Relaxed structures from a DFT study of C on B's site next to C on N's site in BN (P63/mmc); at the measured lattice

They can include metastable forms, forms that only their symmetry keeps from distorting, and reference structures, such as a clean host or a free molecule. Many lattices were held, and may come from another functional. Learned potentials proposed many of the starting structures, and made any amorphous part.

A supercell with the defect (47 B, 2 C and 47 N atoms, charge -1, net moment 1 μB), relaxed in r2SCAN:
96
Lattice="7.512 0 6.661 -7.512 0 6.661 0 -8.6741 -6.661" pbc="T T T"
N 1.235 -7.956 -4.995
B -0.014 -7.233 -4.995
B -3.75 -7.946 -1.664
B -1.244 -7.947 -1.662
B 1.256 -7.947 -1.664
B 3.762 -7.946 -1.67
N -2.497 -7.225 -1.66
N 0.006 -7.226 -1.668
N 2.51 -7.224 -1.669
B -2.496 -5.778 -1.652
B 2.509 -5.778 -1.666
N -1.245 -5.056 -1.653
N 1.26 -5.055 -1.668
B 1.259 -3.612 -1.658
N 0.007 -2.888 -1.654
B 0.007 -5.779 -1.635
B -1.245 -3.613 -1.648
N -1.28 -7.979 1.664
N 1.243 -7.965 1.665
N 3.746 -7.958 1.666
N 6.246 -7.956 1.666
N -3.768 -7.94 1.666
B -5.022 -7.232 1.666
B -2.505 -7.217 1.665
B -0.025 -7.232 1.663
B 2.486 -7.229 1.665
B 4.995 -7.234 1.666
N -5.02 -5.788 1.667
N -2.51 -5.759 1.665
C -0.062 -5.756 1.662
N 2.503 -5.786 1.665
N 5 -5.788 1.666
B -3.765 -5.063 1.666
C -1.279 -5.057 1.661
B 3.741 -5.068 1.666
B 6.248 -5.065 1.667
B 1.234 -5.049 1.664
N -3.776 -3.615 1.666
N -1.284 -3.636 1.664
N 1.255 -3.588 1.665
N 3.746 -3.616 1.667
B -2.518 -2.9 1.665
B -0.018 -2.912 1.665
B 2.492 -2.882 1.666
N -2.515 -1.452 1.666
N -0.022 -1.455 1.665
N 2.494 -1.433 1.666
B -1.265 -0.728 1.666
B 1.233 -0.73 1.665
B -1.244 -7.947 4.99
B 1.256 -7.947 4.991
N -2.497 -7.225 4.988
N 0.006 -7.226 4.995
N 2.51 -7.224 4.996
B -2.496 -5.778 4.98
B 0.007 -5.779 4.961
B 2.509 -5.778 4.993
N -3.749 -5.055 4.987
N -1.246 -5.056 4.98
N 1.26 -5.055 4.995
N 3.763 -5.055 5.002
B -3.75 -3.611 4.989
B -1.245 -3.613 4.976
B 1.259 -3.612 4.986
B 3.762 -3.611 4.999
N -5.001 -2.887 4.994
N -2.497 -2.887 4.984
N 0.007 -2.888 4.982
N 2.511 -2.887 4.995
N 5.015 -2.887 5.005
B -5.002 -1.442 4.996
B -2.497 -1.443 4.989
B 0.006 -1.443 4.987
B 2.51 -1.442 4.993
B 5.015 -1.442 4.999
N -6.254 -0.719 4.998
N -3.749 -0.719 4.994
N -1.245 -0.72 4.989
N 1.258 -0.719 4.991
N 3.763 -0.719 4.995
N -0.011 -5.788 8.327
B 1.243 -5.065 8.327
N -1.265 -3.62 8.328
N 1.238 -3.62 8.327
B -2.521 -2.898 8.328
B -0.013 -2.894 8.327
B 2.491 -2.896 8.327
N -2.524 -1.455 8.327
N -0.014 -1.454 8.327
N 2.493 -1.453 8.327
B -3.767 -0.714 8.328
B -1.271 -0.731 8.326
B 1.241 -0.723 8.326
B 3.745 -0.728 8.327
B 0.006 -1.443 11.662
N -1.246 -0.72 11.661

A supercell with the defect (47 B, 2 C and 47 N atoms, charge -1, net moment 1 μB), relaxed in HSE06:
96
Lattice="7.512 0 6.661 -7.512 0 6.661 0 -8.6741 -6.661" pbc="T T T"
N 1.235 -7.956 -4.996
B -0.013 -7.232 -4.996
B -3.75 -7.947 -1.664
B -1.245 -7.948 -1.66
B 1.256 -7.947 -1.662
B 3.762 -7.947 -1.67
N -2.497 -7.225 -1.659
N 0.006 -7.227 -1.664
N 2.51 -7.225 -1.667
B -2.496 -5.779 -1.652
B 2.509 -5.778 -1.663
N -1.245 -5.057 -1.652
N 1.26 -5.055 -1.664
B 1.258 -3.613 -1.657
N 0.007 -2.889 -1.655
B 0.007 -5.78 -1.631
B -1.245 -3.613 -1.649
N -1.28 -7.979 1.664
N 1.244 -7.965 1.665
N 3.747 -7.958 1.666
N 6.247 -7.955 1.665
N -3.768 -7.939 1.666
B -5.022 -7.232 1.666
B -2.504 -7.215 1.665
B -0.025 -7.232 1.664
B 2.487 -7.228 1.665
B 4.996 -7.233 1.665
N -5.02 -5.788 1.666
N -2.509 -5.757 1.666
C -0.063 -5.754 1.665
N 2.504 -5.785 1.665
N 5 -5.787 1.666
B -3.764 -5.062 1.666
C -1.281 -5.055 1.664
B 3.742 -5.067 1.666
B 6.249 -5.064 1.665
B 1.235 -5.049 1.665
N -3.776 -3.615 1.666
N -1.284 -3.637 1.665
N 1.255 -3.587 1.666
N 3.746 -3.616 1.666
B -2.517 -2.9 1.666
B -0.019 -2.912 1.666
B 2.492 -2.881 1.666
N -2.514 -1.451 1.666
N -0.022 -1.455 1.665
N 2.494 -1.432 1.666
B -1.264 -0.727 1.666
B 1.233 -0.729 1.665
B -1.245 -7.948 4.988
B 1.256 -7.947 4.99
N -2.497 -7.225 4.987
N 0.006 -7.227 4.992
N 2.51 -7.225 4.995
B -2.496 -5.779 4.98
B 0.007 -5.78 4.959
B 2.509 -5.778 4.991
N -3.749 -5.056 4.988
N -1.246 -5.057 4.98
N 1.26 -5.056 4.992
N 3.763 -5.056 5
B -3.75 -3.611 4.99
B -1.246 -3.614 4.977
B 1.258 -3.613 4.985
B 3.762 -3.611 4.998
N -5.001 -2.887 4.995
N -2.497 -2.888 4.985
N 0.007 -2.889 4.983
N 2.511 -2.887 4.994
N 5.015 -2.888 5.004
B -5.002 -1.443 4.996
B -2.498 -1.443 4.99
B 0.006 -1.444 4.988
B 2.51 -1.443 4.993
B 5.014 -1.443 4.998
N -6.254 -0.72 4.997
N -3.749 -0.719 4.994
N -1.246 -0.721 4.99
N 1.258 -0.72 4.992
N 3.763 -0.719 4.994
N -0.011 -5.787 8.326
B 1.243 -5.064 8.326
N -1.265 -3.619 8.326
N 1.238 -3.619 8.326
B -2.521 -2.898 8.327
B -0.013 -2.894 8.326
B 2.492 -2.895 8.327
N -2.524 -1.454 8.327
N -0.014 -1.454 8.326
N 2.494 -1.452 8.327
B -3.767 -0.713 8.327
B -1.271 -0.73 8.326
B 1.241 -0.722 8.326
B 3.746 -0.727 8.327
B 0.006 -1.444 11.661
N -1.246 -0.721 11.659

A supercell with the defect (47 B, 2 C and 47 N atoms, charge -1, net moment 1 μB), relaxed in PBEsol:
96
Lattice="7.512 0 6.661 -7.512 0 6.661 0 -8.6741 -6.661" pbc="T T T"
N 1.014 -8.1 -4.996
B -0.238 -7.378 -4.995
B -3.526 -7.804 -1.654
B -1.021 -7.804 -1.667
B 1.481 -7.805 -1.677
B 3.986 -7.804 -1.679
N -2.274 -7.082 -1.656
N 0.229 -7.083 -1.674
N 2.733 -7.083 -1.676
B -2.272 -5.635 -1.656
B 2.734 -5.636 -1.668
N -1.023 -4.913 -1.658
N 1.482 -4.913 -1.656
B -1.021 -3.468 -1.652
B 0.23 -5.636 -1.644
N 0.23 -2.745 -1.65
N -3.985 -8.077 1.665
N -1.501 -8.118 1.665
N 1.011 -8.104 1.665
N 3.517 -8.099 1.665
N 6.022 -8.101 1.666
B -5.246 -7.375 1.666
B -2.726 -7.363 1.665
B -0.255 -7.387 1.664
B 2.259 -7.369 1.665
B 4.769 -7.377 1.666
N -5.238 -5.929 1.666
N -2.719 -5.893 1.665
C -0.294 -5.89 1.664
N 2.274 -5.923 1.665
N 4.775 -5.932 1.666
B -3.992 -5.198 1.665
C -1.5 -5.203 1.664
B 1.018 -5.178 1.665
B 3.52 -5.208 1.666
B 6.025 -5.209 1.666
N -3.999 -3.757 1.665
N -1.504 -3.796 1.665
N 3.524 -3.758 1.666
N 1.034 -3.73 1.666
B -0.236 -3.056 1.665
B -2.75 -3.045 1.665
B 2.276 -3.02 1.667
N -2.739 -1.601 1.665
N -0.244 -1.603 1.665
N 2.275 -1.573 1.666
B -1.489 -0.873 1.665
B 1.011 -0.873 1.665
B -1.021 -7.804 4.995
B 1.481 -7.805 5.005
N -2.275 -7.082 4.984
N 0.229 -7.084 5.001
N 2.733 -7.083 5.005
B -2.272 -5.635 4.984
B 0.23 -5.637 4.972
B 2.734 -5.636 4.996
N -3.526 -4.914 4.987
N -1.023 -4.914 4.986
N 1.482 -4.914 4.984
N 3.986 -4.914 5.003
B -6.029 -3.468 5.012
B -3.526 -3.468 4.997
B -1.021 -3.469 4.98
B 1.483 -3.468 4.977
B 3.986 -3.468 4.993
N -4.778 -2.745 5.007
N -2.274 -2.745 4.989
N 0.23 -2.746 4.977
N 2.734 -2.745 4.982
N 5.238 -2.745 4.999
B -4.778 -1.299 5.01
B -2.274 -1.299 4.995
B 0.23 -1.3 4.98
B 2.734 -1.299 4.979
B 5.238 -1.299 4.993
N -6.031 -0.578 5.011
N -3.526 -0.577 5.006
N -1.023 -0.577 4.988
N 1.481 -0.578 4.978
N 3.986 -0.577 4.983
N -0.233 -5.931 8.327
B 1.018 -5.209 8.327
N -1.488 -3.763 8.327
N 1.015 -3.763 8.326
B -2.742 -3.041 8.327
B -0.238 -3.04 8.326
B 2.261 -3.036 8.326
N -2.743 -1.595 8.326
N -0.238 -1.597 8.326
N 2.267 -1.593 8.326
B -3.988 -0.854 8.326
B -1.494 -0.88 8.326
B 1.014 -0.868 8.326
B 3.518 -0.871 8.326
B 0.23 -1.3 11.67
N -1.023 -0.577 11.662

A supercell with the defect (47 B, 2 C and 47 N atoms, charge -1, net moment 1 μB), relaxed in RPBE:
96
Lattice="7.512 0 6.661 -7.512 0 6.661 0 -8.6741 -6.661" pbc="T T T"
N 1.221 -7.964 -4.996
B -0.027 -7.24 -4.997
B -3.737 -7.94 -1.661
B -1.232 -7.941 -1.658
B 1.269 -7.94 -1.661
B 3.775 -7.94 -1.67
N -2.485 -7.218 -1.656
N 0.019 -7.219 -1.66
N 2.523 -7.218 -1.666
B 2.522 -5.771 -1.661
N 1.273 -5.048 -1.656
B -2.484 -5.772 -1.649
B 0.02 -5.773 -1.625
N -1.233 -5.05 -1.645
B -1.233 -3.606 -1.643
N 0.02 -2.881 -1.648
N -1.291 -7.984 1.663
N 1.228 -7.97 1.663
N 3.732 -7.964 1.664
N 6.233 -7.963 1.664
N -3.78 -7.945 1.664
B -5.036 -7.24 1.664
B -2.517 -7.224 1.664
B -0.038 -7.24 1.664
B 2.474 -7.234 1.663
B 4.982 -7.241 1.664
N -5.031 -5.795 1.665
N -2.518 -5.764 1.664
C -0.076 -5.761 1.664
N 2.488 -5.791 1.664
N 4.986 -5.795 1.664
B -3.778 -5.069 1.665
C -1.292 -5.065 1.665
B 1.223 -5.054 1.664
B 3.729 -5.074 1.664
B 6.236 -5.071 1.664
N -3.789 -3.622 1.666
N -1.296 -3.648 1.665
N 1.242 -3.596 1.665
N 3.734 -3.623 1.664
B -2.532 -2.908 1.666
B -0.031 -2.919 1.665
B 2.48 -2.888 1.664
N -2.528 -1.46 1.665
N -0.035 -1.464 1.665
N 2.481 -1.439 1.664
B -1.277 -0.735 1.665
B 1.22 -0.737 1.664
B -1.232 -7.941 4.988
B 1.269 -7.94 4.99
N -2.485 -7.218 4.986
N 0.019 -7.219 4.989
N 2.523 -7.218 4.995
B -2.484 -5.772 4.979
B 0.02 -5.773 4.955
B 2.522 -5.771 4.991
N -3.736 -5.049 4.988
N -1.233 -5.049 4.975
N 1.273 -5.048 4.987
N 3.776 -5.049 5.002
B -6.24 -3.605 5.01
B -3.737 -3.604 4.992
B -1.233 -3.606 4.974
B 1.272 -3.605 4.981
B 3.775 -3.604 4.999
N -4.988 -2.88 4.999
N -2.484 -2.881 4.985
N 0.02 -2.881 4.979
N 2.524 -2.88 4.991
N 5.028 -2.881 5.007
B -4.989 -1.435 5
B -2.485 -1.436 4.992
B 0.018 -1.437 4.986
B 2.523 -1.435 4.991
B 5.027 -1.436 4.999
N -6.241 -0.713 5
N -3.736 -0.712 4.997
N -1.233 -0.713 4.99
N 1.271 -0.713 4.99
N 3.775 -0.712 4.994
N -0.024 -5.795 8.325
B 1.23 -5.071 8.326
N -1.278 -3.627 8.325
N 1.225 -3.627 8.326
B -2.533 -2.905 8.325
B -0.025 -2.901 8.326
B 2.478 -2.902 8.326
N -2.536 -1.46 8.325
N -0.026 -1.46 8.325
N 2.479 -1.458 8.325
B -3.779 -0.719 8.325
B -1.283 -0.738 8.325
B 1.228 -0.729 8.325
B 3.732 -0.735 8.326
B 0.018 -1.436 11.665
N -1.233 -0.713 11.661
